DFT (r2SCAN) run on α-neodymium(III) sulfide (remark: without LO-TO splitting) finished: highest-frequency Γ mode without LO–TO splitting = 327 1/cm
r2SCAN+U+rVV10 run on Mo2Rb3Cl9 (space group No. 194) finished: Rb-projected ⟨ωph⟩ = 60 1/cm, Mo-projected ⟨ωph⟩ = 182 1/cm, Cl-projected ⟨ωph⟩ = 171 1/cm
DFT (r2SCAN) run on Ga2InF9 (space group No. 150) finished: electronic dielectric constant = 2.23, ionic dielectric constant ε_ion = 3.64, real part of the refractive index = 1.49, birefringence magnitude = 0.024, normal-incidence reflectance below the band gap = 0.039, electronic contribution to the polarizability = 10.5 Å³ per formula unit
hybrid DFT (HSE06) run on CuBaPS4 (space group No. 82) finished: electronic dielectric constant = 4.76, real part of the refractive index = 2.18, birefringence magnitude = 0.174, normal-incidence reflectance below the band gap = 0.138, electronic contribution to the polarizability = 23.9 Å³ per formula unit